Computed values

DFT-r2SCAN run on epsilon-Bi2O3 [Pccn], +2% uniaxial strain along [100], other dimensions held finished: median photon energy hν for optical transitions = 6.361 eV
SevenNet-0+D3(BJ) (machine-learned potential) run on ordered In0.4Ga0.6P [No. 8], under uniaxial strain of +1.2% in the [010] direction finished: average volume per atom = 22.2 Å^3/atom
PET-MAD-S 1.6 (machine-learned potential) run on CaLiSeF [P4/nmm] finished: average volume per atom = 17.1 Å^3/atom
DFT-HSE06 run on W2Mo [No. 63], (001) biaxial strain, ε = +0.8% finished: density of electronic states g(E) within roughly 0.2 eV on either side of the Fermi level = 0.365 states/eV per atom
SevenNet-l3i5 (machine-learned potential) run on Sc4Ta2O11 [No. 2] finished: G_H = 65.52 GPa, Young's modulus (Voigt–Reuss–Hill average) = 173.8 GPa, Hill-averaged Poisson ratio = 0.326, v_L (polycrystal) = 6.434 km s⁻¹, polycrystalline transverse sound velocity = 3.267 km s⁻¹, elastic-constant Debye temperature T_D = 484.1 K
PET-OMat-S (machine-learned potential) run on UMo6S8 [No. 148], (10-10) biaxial strain, ε = +3% finished: average volume per atom = 18.7 Å^3/atom
DFT-r2SCAN run on TaW7 [No. 123], (100) biaxial strain, ε = +2% finished: density of electronic states g(E) within roughly 0.2 eV on either side of the Fermi level = 0.353 states/eV per atom, strain energy per atom = 20.27 meV per atom, mean biaxial stress (tension positive) = 9.496 GPa
DSH run on C6H3Cl2NO2 [No. 11], at 4 GPa finished: calculated lowest direct band-gap energy E_dir = 4.324 eV
SevenNet-l3i5 (machine-learned potential) run on Fe2MnNi [No. 225] finished: ΔH_f = -0.01 eV atom⁻¹
DFT-PBEsol run on Ti2HfZrRh12 [No. 139] finished: calculated band gap = 0.00 eV
HSE06@PBE run on lutetium fluoride (LuF3) [No. 221], under uniaxial strain of +1.2% in the [001] direction finished: calculated band gap = 9.18 eV
DFT-HSE06 run on FeCo3Ni3 [No. 8] (remark: doubtful: it includes the strain energy of another functional's geometry) finished: ΔH_f = -0.11 eV atom⁻¹
DFT-r2SCAN run on Bi2Te3O10 [No. 15], (001) biaxial strain, ε = -0.75% finished: lattice constant a = 16.14 Å, cell length b = 7.769 Å, lattice parameter c = 8.229 Å, density = 6.610 g/cm³, nearest-neighbor distance averaged over all atoms = 1.908 Å, smallest first-neighbour distance of bismuth = 2.210 Å
PET-OMAD-S (machine-learned potential) run on B7N2P3As2 [No. 160] finished: incompressibility = 176 GPa
DFT-r2SCAN run on AgSn2InTe4 [No. 10], (100) biaxial strain, ε = -1.5% finished: average volume per atom = 29.1 Å^3/atom
MVS run on Sn2MgO3 [Pmn21], +2% biaxial strain in the (001) plane finished: E_onset (α = 10 μm⁻¹) = 2.081 eV, power reflection coefficient at 589 nm = 23.24 %, k (589 nm) = 0.474, index of refraction n for 193 nm light = 1.656, k (193 nm) = 0.900
DFT-r2SCAN run on AuCu2Ag [I-4m2] finished: density of electronic states g(E) within roughly 0.2 eV on either side of the Fermi level = 0.265 states/eV per atom, mean Fermi velocity ⟨v_F⟩ = 11.99 10⁵ m/s
DFT-HSE06 run on Ta2Pd2AlIn [No. 115] finished: density = 10.53 g/cm³, nearest-neighbor distance averaged over all atoms = 2.624 Å, lattice constant a = 4.305 Å, lattice parameter c = 6.097 Å, average nearest-neighbor distance at the 8-coordinate Pd site = 2.638 Å
DFT-PBEsol run on MnPd2PtNi4 [P4/mmm] finished: density of electronic states g(E) within roughly 0.2 eV on either side of the Fermi level = 1.467 states/eV per atom, spin polarisation of the electronic states near the Fermi level = -39.56 %, G_H = 87.77 GPa, Young's modulus (Voigt–Reuss–Hill average) = 229.9 GPa, C11 = 282.0 GPa, C12 = 166.8 GPa
DFT-r2SCAN run on TiAlMo12 [No. 10], at 3 GPa finished: density of electronic states g(E) within roughly 0.4 eV on either side of the Fermi level = 0.590 states/eV per atom
DFT-PBEsol run on BeSnPSb [No. 9], lattice fixed to that of BeSnPAs finished: elastic-constant Debye temperature T_D = 329.9 K
SOGGA run on La2MnO4 [No. 69] finished: density of electronic states g(E) within roughly 0.4 eV on either side of the Fermi level = 0.333 states/eV per atom, spin polarisation of the electronic states near the Fermi level = -35.21 %, maximum local spin moment = 3.678 μ_B
HSE06+D3(BJ) run on HfZrTaS6 [No. 146], lattice fixed to that of HfZrTaSe6 finished: calculated band gap = 0.00 eV
DFT-PBEsol run on Ga4AlAsSb4 [No. 44] finished: ΔH_f = -0.14 eV atom⁻¹
rev-vdW-DF2 run on Hf2MoSe2Te4 [No. 156] finished: density of electronic states g(E) within roughly 0.2 eV on either side of the Fermi level = 0.456 states/eV per atom
PET-OMAD-S (machine-learned potential) run on LiAgIn2Sn2Se8 [No. 44] finished: frequency of the lowest Γ-point optical mode (negative values denote imaginary frequencies) = 36.09 cm-1
DFT-PBEsol run on Ba6CaAu [No. 139] finished: calculated band gap = 0.00 eV
r2SCAN+SOC run on CaLaSe2 [No. 123], (001) biaxial strain, ε = -0.75% finished: average volume per atom = 27.1 Å^3/atom
DFT-PBEsol run on Rh5Cu3 [Cmmm], on the lattice of Pt5Cu3 finished: density of electronic states g(E) within roughly 0.2 eV on either side of the Fermi level = 1.575 states/eV per atom, G_H = 67.00 GPa, Young's modulus (Voigt–Reuss–Hill average) = 177.0 GPa, Hill-averaged Poisson ratio = 0.321, v_L (polycrystal) = 4.886 km s⁻¹, polycrystalline transverse sound velocity = 2.509 km s⁻¹
TPSS run on CaMgPH [R-3m], -1% biaxial strain in the (0001) plane finished: directional harmonic mean hole mass ⟨1/m_h*⟩⁻¹ = 0.460 m0, strain energy per atom = 1.666 meV per atom, mean biaxial stress (tension positive) = -1.335 GPa
HISS run on BaHgZn2 [R3m] finished: average volume per atom = 27.3 Å^3/atom
HSE06+D3 run on C6HCl2N3O6 [C2], at 1.5 GPa (remark: doubtful) finished: directional harmonic mean hole mass ⟨1/m_h*⟩⁻¹ = 5.992 m0